monoclinic InP2O2N3 (space group Cm, #8) | r2SCAN | K_0 152 GPa
Y2HfN3 (space group P-3m1) | r2SCAN | K_0 203 GPa